Calculated properties

hydrogen interstitial (H_i) in a-In-Ga-Zn-O with In:Ga:Zn = 2:1:1, model 8 (171 atoms/cell) | HSE06 (relaxed in HSE06) (remark: a learned potential made the glass; the activation energy is too high, to judge by measurements) | long-range migration barrier from the deepest site (charge +1): 1.57 eV